First-principles data

(2×1) Si(100) with Br on every dimer atom, one each, etch step (*Si)2SiBr2 + HBr(g) → (*Si)SiBr3 + *SiH (HBr breaking the Si-Si back bond; once the site has reacted with 1 HBr), 1.18 nm² cell by r2SCAN+rVV10 (remark: includes the strain of a crowded layer) => ZPE correction to E<sub>a</sub> (from the adsorbed state) -0.03 eV, ΔZPE of the transition state relative to the separated reactants -0.01 eV, ZPE correction to the adsorption energy before reaction 0.02 eV, change in zero-point energy from the separated reactants to the product 0.08 eV
(101) surface of α-cristobalite SiO<sub>2</sub> with a single-silanol density of 4.9 nm⁻², etch step (*O)3Si(SH) + H2O(g) → (*O)3Si(OH) + H2S(g) (H2O replacing SH), 1.63 nm² cell by r2SCAN+rVV10 => barrier ZPE correction (referenced to the adsorbed initial state) -0.07 eV, ΔZPE (separated reactants → TS) 0.03 eV, zero-point energy correction to the adsorption energy prior to reaction 0.1 eV, zero-point energy correction to the reaction energy from separated reactants to separated products -0.04 eV